Computed values

According to MACE-MPA-0 (machine-learned potential), Ga2O2Sc5Y (#38) has a formation energy of -1.53 eV per atom.
At the MACE-MPA-0 (machine-learned potential) level, As4Be4Ge3P2Sb2Si (#1) shows a formation energy of -0.12 eV per atom.
According to r2SCAN+D3(BJ), Hf3S4Te2 (#12) has a formation energy of -1.56 eV per atom.
At the hybrid DFT (HSE06) level, Sc2Te4Y (#12) (remark: doubtful: it includes the strain energy of another functional's geometry) shows a formation energy of -1.51 eV per atom.
At the DFT (LDA) level, Zr2Co2Al (P4/mbm) (remark: doubtful: it includes the strain energy of another functional's geometry) shows a formation energy of -0.46 eV per atom.
At the rSCAN level, Br6Ga2Pb (#146) (remark: doubtful: it includes the strain energy of another functional's geometry) shows a formation energy of -1.07 eV per atom.
At the rev-vdW-DF2 level, a two-dimensional (2D) nanosheet of Mo2ReS4Se2 (#8) (1 ML) shows a formation energy of -0.63 eV per atom.
According to DFT (r2SCAN), Sr2YS3 (P-3m1) has a formation energy of -2.40 eV per atom.
According to TM, In5Sb2PS3 (Pmm2) (remark: doubtful: it includes the strain energy of another functional's geometry) has a formation energy of -0.24 eV per atom.
According to SG4, As4CaMg5 (#164) (remark: doubtful: it includes the strain energy of another functional's geometry) has a formation energy of -0.73 eV per atom.
At the optPBE-vdW level, AlGaSe2Zr6 (#38) shows a formation energy of -0.68 eV per atom.
According to SevenNet-l3i5 (machine-learned potential), I2NbSSe (#2) (remark: doubtful: it includes the strain energy of another functional's geometry) has a formation energy of -0.67 eV per atom.